HSE12s gives a sheet of Sn2PtS6 (C2/m) (2 layers) a CBM depth below vacuum of 4.6 eV. HSE gives the (001) surface of NaGaAs (C2/m) (7.1 Å film) a CBM depth below vacuum of 2.3 eV. GGA-PBEsol gives the (11-20) surface of KTaO3 (R-3) (10.9 Å film) a CBM depth below vacuum of 2.1 eV. r²SCAN gives ordered In0.6Ga0.4P0.8Sb0.2(11-20) surface (R3m) (film 4.1 angstroms in thickness) a CBM depth below vacuum of 3.7 eV. HSE gives MnOF2(010) surface (P2_1/c) (film 12.3 angstroms in thickness) a CBM depth below vacuum of 6.0 eV. r²SCAN predicts that ScTlGeBr6(11-20) surface (P312) (film 10.5 angstroms in thickness) has a CBM depth below vacuum of 3.7 eV. HSE predicts that Li3UO4(100) surface (I4/mmm) (film 6.7 angstroms in thickness) has a CBM depth below vacuum of 1.6 eV. DFT-LDA gives a 2D form of CdI2-type SiS2 (P-3m1) (1L) a CBM depth below vacuum of 5.3 eV. GGA-PBEsol predicts that Sr2PtH6(110) surface (Cmce) (film 5.1 angstroms in thickness) has a CBM depth below vacuum of 2.0 eV. r2SCAN+rVV10 gives ScTaO4(100) surface (Pmn2_1) (film 5.9 angstroms in thickness) a CBM depth below vacuum of 2.5 eV. DFT-LDA predicts that a 2D form of Cu2TeCl6 (R-3) (1L) has a CBM depth below vacuum of 4.6 eV. GGA-PBEsol predicts that CdGePAs(010) surface (Cc) (film 12.4 angstroms in thickness) has a CBM depth below vacuum of 4.4 eV. DFT-LDA gives the (010) surface of CsHgFCl2 (P21/m) (9.0 Å film) (remark: doubtful: the cells may differ in a second way, such as a distortion that only some of them made, so their differences needn't come from the stated change) a CBM depth below vacuum of 3.8 eV. GGA-PBEsol gives Cs2SiH2F4(010) surface (C2/m) (film 8.8 angstroms in thickness) a CBM depth below vacuum of 1.8 eV. r²SCAN gives ordered Sn0.5Ge0.5(10-10) surface (P6_3mc) (H-terminated 7.5 Å slab) a CBM depth below vacuum of 3.6 eV. TASK gives SrPdF6(11-20) surface (R-3m) (film 7.3 angstroms in thickness) a CBM depth below vacuum of 6.2 eV. mBEEF predicts that a sheet of CaBi2O4 (R-3m) (1 layer) has a CBM depth below vacuum of 1.6 eV. optB88-vdW predicts that the (010) surface of Cu2HfS3 (P21/m) (9.1 Å film) has a CBM depth below vacuum of 4.9 eV. GGA-PBEsol gives RaPbTeO6(11-20) surface (P312) (film 11.0 angstroms in thickness) (remark: doubtful: the cell isn't fully relaxed) a CBM depth below vacuum of 5.4 eV. rVV10 gives a 2D form of alpha-ZrNCl (Pmmn) (3 monolayers) a CBM depth below vacuum of 4.7 eV. DFT-LDA predicts that BeCd3S4(100) surface (I-42m) (film 14.0 angstroms in thickness) has a CBM depth below vacuum of 5.6 eV. HSE03 predicts that NaMoF6(001) surface (Fm-3m) (film 4.2 angstroms in thickness) (remark: doubtful: this k-mesh is coarse for a metal) has a CBM depth below vacuum of 5.0 eV. DFT-LDA predicts that a 2D form of La2PbI2 (P-3m1) (1L) has a CBM depth below vacuum of 4.5 eV. r²SCAN gives CdZn2Te3(010) surface (Imm2) (film 19.7 angstroms in thickness) a CBM depth below vacuum of 3.7 eV.